We ran RPBE ΔSCF on r²SCAN+rVV10 geometries on a Si atom (bonded to 4 I, and to Si of the surface) of intact adsorbed SiI4 on bare NiSi(010), in the setting Pnma, whose b is the shortest axis (coverage 0.89 per nm²) (remark: its lab check passed, but had no case like this; the thin slab distorts; the surface is metastable, as it has a lower form; partly dissociated, with a bond stretched by over 18%; at best metastable, as a reacted form is lower) and found that its Si 2p3/2 core-level binding energy relative to EF (calibrated against one experimental peak) is 100.74 eV and its Si 2p3/2 binding energy shift relative to the substrate peak is 1.06 eV. We ran HSE06 ΔSCF on r²SCAN+rVV10 geometries on a surface Si atom (bonded to 3 Si, and to V of the adsorbate; 0.1 Å below the adsorbate-free surface's top heavy atom) beside the adsorbed product of the step Si-H* + VOCl3 → Si-VOCl2* + HCl on H-terminated Si(100)-(2×1) (one H per dimer atom) (surface concentration Γ = 0.85 nm⁻²) (remark: its lab check passed, but had no case like this; the product may have lower forms) and found that its Si 2p3/2 binding energy (referenced to the vacuum level of the adsorbate-free surface, calibrated to one measured line) is 104.06 eV and its Si 2p3/2 binding energy shift relative to the substrate peak is 0.15 eV. When a Si atom (in Cl3Si; bonded to 3 Cl, and to Al of the surface) of the adsorbed product of the step Si2Cl6 → SiCl3* + SiCl3* (SiCl3 = trichlorosilyl) on bare AlN(10-10) (coverage 1.08 per nm²) is calculated with r²SCAN ΔSCF on r²SCAN+rVV10 geometries (remark: its lab check passed, but had no case like this; the product may have lower forms), the Si 2p3/2 binding energy (referenced to the vacuum level of the adsorbate-free surface, calibrated to one measured line) is 107.21 eV. We ran RPBE ΔSCF on r²SCAN+rVV10 geometries on a surface Si atom (bonded to 3 Co and 3 Si, and to I of the adsorbate; 0.1 Å below the adsorbate-free surface's top heavy atom; one of 2 alike) beside reacted SiI4 (split into I2Si (on Co and Si) and 2 × I (on Co and Si)) on clean Si-Co-Si trilayer-terminated CoSi2(111) (surface concentration Γ = 0.91 nm⁻²) (remark: its lab check passed, but had no case like this; other products may be lower) and found that its Si 2p3/2 core-level binding energy relative to EF (calibrated against one experimental peak) is 99.42 eV and its Si 2p3/2 binding energy shift relative to the substrate peak is -0.07 eV. We ran HSE06 ΔSCF on r²SCAN+rVV10 geometries on a surface Si atom (bonded to F and 3 N; 1.7 Å below the adsorbate-free surface's top heavy atom) beside adsorbed atomic O on amorphous Si3N4 with 4.3 F and 4.3 NH per nm² (coverage 0.86 per nm²) (remark: its lab check passed, but had no case like this; one small patch, and a learned potential made the glass; the surface is metastable, as it has a lower form; a bond of the surface opens) and found that its Si 2p3/2 binding energy (referenced to the vacuum level of the adsorbate-free surface, calibrated to one measured line) is 107.61 eV and its Si 2p3/2 binding energy shift relative to the substrate peak is 0.52 eV. We ran r²SCAN ΔSCF on r²SCAN+rVV10 geometries on a surface Si atom (bonded to 3 Ge, and to Cl of the adsorbate; 0.6 Å below the adsorbate-free surface's top heavy atom) beside intact adsorbed TaCl5 on p(2×2) asymmetric-dimer phase of clean Si0.5Ge0.5(100) (surface concentration Γ = 0.82 nm⁻²) (remark: its lab check passed, but had no case like this; one random arrangement of the alloy; partly dissociated, with a bond stretched by over 18%) and found that its Si 2p3/2 binding energy (referenced to the vacuum level of the adsorbate-free surface, calibrated to one measured line) is 104.93 eV, its Si 2p3/2 binding energy shift relative to the substrate peak is 0.72 eV, its initial-state term of ΔEB(Si 2p3/2) relative to the substrate line is 0.64 eV and its final-state (screening) contribution to the Si 2p3/2 binding energy shift from the substrate line is 0.08 eV. When a Si atom (in Cl5Si2; bonded to 3 Cl and Si) of reacted Si2Cl6 (split into Cl5Si2 (on O) and Cl (on Zn)) on hydroxylated wurtzite ZnO(0001) (5.6 bridging OH/nm²) (surface concentration Γ = 0.92 nm⁻²) is calculated with HSE06 ΔSCF on r²SCAN+rVV10 geometries (remark: its lab check passed, but had no case like this; the slab has an unscreened polarization field; the slab's own field lowers the top's lines by roughly 0.2 eV against the substrate's; other products may be lower), the Si 2p3/2 binding energy (referenced to the vacuum level of the adsorbate-free surface, calibrated to one measured line) is 106.64 eV. We ran PBEsol ΔSCF on r²SCAN+rVV10 geometries on a Si atom (in C4H12NSi; bonded to 2 H and N, and to O of the surface) of the adsorbed product of the step O-H* + SiH2(NEt2)2 → O-SiH2(NEt2)* + HNEt2 on hydroxylated monoclinic HfO2(-111) surface (2.3 terminal OH/nm², 2.3 bridging OH/nm²) (surface concentration Γ = 0.76 nm⁻²) (remark: its lab check passed, but had no case like this; the product may have lower forms) and found that its Si 2p3/2 binding energy (referenced to the vacuum level of the adsorbate-free surface, calibrated to one measured line) is 106.06 eV. When a Si atom (in C4H13N2Si; bonded to H and 2 N, and to O of the surface) of the adsorbed product of the step O-H* + SiH(NMe2)3 → O-SiH(NMe2)2* + HNMe2 on (0001) face of alpha-phase Al2O3, hydroxylated to 5.1 terminally bound and 5.1 bridge-bonded OH per nm² (surface concentration Γ = 0.73 nm⁻²) is calculated with r²SCAN ΔSCF on r²SCAN+rVV10 geometries (remark: its lab check passed, but had no case like this; the product may have lower forms), the Si 2p3/2 binding energy (referenced to the vacuum level of the adsorbate-free surface, calibrated to one measured line) is 106.57 eV. We ran r²SCAN ΔSCF on r²SCAN+rVV10 geometries on a Si atom (in a molecule with no bond to the surface; bonded to 3 O and C) of intact adsorbed (3-aminopropyl)triethoxysilane on α-cristobalite SiO2(101) slab terminated by 2.4 Me3SiO and 2.4 OH groups per nm² of surface (surface concentration Γ = 0.61 nm⁻²) (remark: its lab check passed, but had no case like this; one of several forms of this termination) and found that its Si 2p3/2 binding energy (referenced to the vacuum level of the adsorbate-free surface, calibrated to one measured line) is 106.50 eV, its Si 2p3/2 binding energy shift relative to the substrate peak is -1.34 eV, its initial-state term of ΔEB(Si 2p3/2) relative to the substrate line is -1.20 eV and its final-state (screening) contribution to the Si 2p3/2 binding energy shift from the substrate line is -0.14 eV. When a Si atom (in Cl2HSi; bonded to H and 2 Cl, and to O of the surface) of reacted SiH2Cl2 (split into Cl2H2OSi (with OH from the slab, with no bond to the surface) and H (on Ge)) on OH- and H-passivated Ge(100)-2×1 (one of each per dimer, OH lining one side of the row and H the other) (surface concentration Γ = 0.78 nm⁻²) is calculated with HSE06 ΔSCF on r²SCAN+rVV10 geometries (remark: its lab check passed, but had no case like this; other products may be lower), the Si 2p3/2 binding energy (referenced to the vacuum level of the adsorbate-free surface, calibrated to one measured line) is 107.76 eV. We ran r²SCAN ΔSCF on r²SCAN+rVV10 geometries on a Si atom (bonded to O and 3 C) of intact adsorbed SiMe3(OMe) on clean C54 TiSi2(001) surface (surface concentration Γ = 0.64 nm⁻²) (remark: its lab check passed, but had no case like this; the thin slab distorts; the surface is metastable, as it has a lower form; at best metastable, as a reacted form is lower; a bond of the surface opens; the hole is probably overscreened in this small cell) and found that its Si 2p3/2 core-level binding energy relative to EF (calibrated against one experimental peak) is 102.32 eV, its Si 2p3/2 binding energy shift relative to the substrate peak is 3.35 eV and its final-state (screening) contribution to the Si 2p3/2 binding energy shift from the substrate line is 2.09 eV.